First-principles data

IrK2C2 [P-3m1, no. 164] was studied in DFT-r2SCAN, where its density equals 4.01 g/cm³, its cohesive energy equals 4.65 eV/atom and its states at Fermi level equals 0.192 per eV per atom.
K2Pd3PtSe6 [P-3m1] was studied in r2SCAN+rVV10, where its density equals 5.91 g/cm³, its energy above competing phases equals 7 meV/atom and its cohesive energy equals 3.81 eV/atom.
CrNi6O8 [Cmmm, no. 65] was studied in r2SCAN+U+rVV10, where its density equals 6.21 g/cm³ and its energy above competing phases equals 40 meV/atom.
Within r2SCAN+U, vanadium(V) oxide [C2/m, no. 12] is found to have a density of 3.38 g/cm³ and an energy above competing phases of 11 meV/atom. In experiments on V2O5 (Pmmn), the density is 3.352 g/cm³ (295.8 K).
Sr2BaPN [P63/mmc, no. 194] was studied in DFT-r2SCAN, where its density equals 4.39 g/cm³, its energy above competing phases equals 48 meV/atom and its cohesive energy equals 3.72 eV/atom.
MgLu3As3Te [I-43m, no. 217] was studied in DFT-r2SCAN, where its density equals 7.86 g/cm³, its energy above competing phases equals 71 meV/atom and its cohesive energy equals 4.66 eV/atom.
InPdTiLi [F-43m, no. 216] was studied in DFT-r2SCAN, where its density equals 7.23 g/cm³, its energy above competing phases equals -22 meV/atom and its cohesive energy equals 3.71 eV/atom.
Within DFT-r2SCAN, PtAuInBi [P21/m] is found to have a density of 13.38 g/cm³, an energy above competing phases of 154 meV/atom, a cohesive energy of 3.63 eV/atom and a states at Fermi level of 0.42 per eV per atom.
barium bromate [Pa-3, no. 205] was studied in r2SCAN+rVV10, where its density equals 4.12 g/cm³, its energy above competing phases equals 185 meV/atom and its cohesive energy equals 3.19 eV/atom.
Ru5Si3 [Pbam, no. 55] was studied in DFT-r2SCAN, where its density equals 9.52 g/cm³, its energy above competing phases equals 38 meV/atom, its cohesive energy equals 6.14 eV/atom and its states at Fermi level equals 0.66 per eV per atom.
Within DFT-r2SCAN, NbTi2CN2 [R-3m, no. 166] is found to have a density of 6.29 g/cm³, an energy above competing phases of 34 meV/atom, a cohesive energy of 6.97 eV/atom and a states at Fermi level of 0.25 per eV per atom.
Within DFT-r2SCAN, AgGa2Si2AsP4 [P1] is found to have a density of 4.13 g/cm³ and a cohesive energy of 3.71 eV/atom.
Within DFT-r2SCAN, Ta2Ti2MgN6 [C2, no. 5] is found to have a density of 7.95 g/cm³, an energy above competing phases of 99 meV/atom, a cohesive energy of 6.50 eV/atom and a states at Fermi level of 0.29 per eV per atom.
In14LaAs [P4/mmm, no. 123] was studied in r2SCAN+rVV10, where its density equals 7.29 g/cm³, its cohesive energy equals 2.98 eV/atom and its states at Fermi level equals 0.39 per eV per atom.
Within DFT-r2SCAN, Ga3Fe3Mn2 [Pmmm, no. 47] is found to have a density of 7.80 g/cm³, an energy above competing phases of 48 meV/atom, a cohesive energy of 3.75 eV/atom and a states at Fermi level of 0.52 per eV per atom.
Within DFT-r2SCAN, WCrNi2O8 [Amm2, no. 38] is found to have a density of 5.56 g/cm³, an energy above competing phases of 40 meV/atom and a cohesive energy of 5.41 eV/atom.